[PBE0] K2Na3CuSb2 (R3m): theoretical band gap = 2.0 eV
[PBE] SiGe (Amm2): lattice constant a = 3.963 Å, lattice constant b = 7.924 Å, lattice constant c = 11.20 Å, density = 3.806 g/cm³, mean distance to the nearest neighbour = 2.413 Å, shortest distance between two atoms other than H = 2.396 Å
[PBE+D3(BJ)] BaCdSbF (P4/nmm), (100) surface, 4.6 Å film: electron affinity = 3.0 eV
[LDA] MgCd4Te5 (I-4m2) (remark: doubtful: it includes the strain energy of another functional's geometry): formation energy = -0.5 eV per atom
[PBEsol] (101) KFe2As2 surface (I4/mmm, no. 139), 3.6 Å film: density of states within about 0.2 eV of the Fermi level = 0.632 states/eV per atom, spin polarisation near the Fermi level = -73.89 %, largest spin moment on one atom = 2.070 μB
[r2SCAN] MoAl12 (Im-3, no. 204), neutral H interstitial (H_i), 26-atom cell: density of states within about 0.4 eV of the Fermi level = 0.281 states/eV per atom
[PET-OMAD-S+D3(BJ) (machine-learned potential)] In6As3SbP2 (P31m, no. 157): shear modulus (Hill average) = 24.74 GPa, Young's modulus (Hill average) = 65.18 GPa, highest zone-centre vibration of the computed cell = 329.5 cm⁻¹, energy of mixing from In2AsSb and In2AsP in the P3m1 structure = -5.793 meV/atom, Poisson's ratio (Hill average) = 0.317, Vickers hardness (empirical estimate) = 3.736 GPa
[LDA] SnBiSbTe4 (P2_1/m, no. 11), nanosheet, 2 layers: ionization potential = 4.9 eV
[PBE] Sb4SeSTe4 (P1, no. 1), I incorporated on the Te sublattice (I_Te) (site 1 of 4), 1 in 12: substitution energy = 0.1 eV
[r2SCAN+rVV10] (10-10) InAlO3 surface (P6_3/mmc, no. 194), 8.5 Å film: theoretical smallest direct gap = 2.109 eV
[revTPSS] ZnSn2O5 (Cmcm), (001) surface, 5.1 Å film (remark: doubtful: it includes the strain energy of another functional's geometry): surface energy = 1.9 J/m²
[PET-OMAD-S (machine-learned potential)] (010) In2AuSb3 surface (Imm2, no. 44), 7.0 Å film: surface energy = 0.4 J/m²
[r2SCAN] ThNiIn (P-62m), (10-10) surface, 6.3 Å film: surface energy = 1.5 J/m²
[PBEsol] (001) AgCuSn surface (I4/mmm, no. 139), 6.6 Å film (remark: doubtful): density of states within about 0.2 eV of the Fermi level = 0.419 states/eV per atom
[r2SCAN] (010) TaW2Mo surface (Cmm2, no. 35), 11.3 Å film (remark: doubtful: it includes the strain energy of another functional's geometry): surface energy = 3.1 J/m²
[LDA] Mg2AsI (R3m), neutral Mg vacancy (4-fold site), 28-atom cell, from the pure elements: formation energy = 1.8 eV